DFT results

Crystal; Symmetry; System; Theory; Remark; Result
tetragonal CsO2; -; (100) slab, thickness t = 8.9 Å; PBE; -; "mean distance to the nearest neighbour 1.897 Å; distance between the film's outermost nuclei 6.428 Å; shortest distance between two atoms 1.317 Å"
Janus SnSSe; P3m1; sheet, 1 layer; r²SCAN+D3(BJ); doubtful; ionization potential 6.30 eV
InSb-I; -; (110) slab, thickness t = 9.2 Å; r²SCAN+rVV10; doubtful: it includes the strain energy of another functional's geometry; surface energy 0.54 J/m²
Al2PAs; Cm, monoclinic; -; PBE; -; hole mass (harmonic mean over directions) 0.292 m_e
NbMoN2; P-6m2, hexagonal; (11-20) slab, thickness t = 7.3 Å; PBEsol; -; surface energy 2.01 J/m²
HfZrS4; -; ultrathin sheet; PBEsol; -; "lattice constant a 3.616 Å; lattice constant b 6.257 Å; mean distance to the nearest neighbour 2.534 Å; height between the outermost atoms 2.900 Å; mean distance from S to its 3 nearest neighbours 2.540 Å"
LuNi2B2C; I4/mmm, tetragonal; (100) slab, thickness t = 5.1 Å; PW91; doubtful: it includes the strain energy of another functional's geometry; surface energy 2.23 J/m²
natrite (Na2CO3); -; -; PBE; doubtful; hole mass (harmonic mean over directions) 3.055 m_e